DFT results

At the HSE06 hybrid DFT level, the C interstitial near the SiO2/4H-SiC(1-100) interface (1.1 Å into amorphous SiO2 from interface 1, bonded to 1 C + 1 O at charge +2 and to 1 O at charge -2) (remark: one site in one model; includes a wider rearrangement of the stack; its rebonding leaves an atom further out short of a bond; this method missed its lab check) shows a defect level (+1/0) above E_V of 4H-SiC of 1.50 eV, an ε(+1/0) relative to the conduction band minimum of 4H-SiC, measured downward of 1.63 eV, an E_t − E_v (+1/0), a-SiO2 of 3.68 eV, a trap depth below the conduction band of amorphous SiO2, +1/0 transition of 3.79 eV, a defect level (0/-1) above E_V of 4H-SiC of 2.77 eV and an ε(0/-1) relative to the conduction band minimum of 4H-SiC, measured downward of 0.36 eV.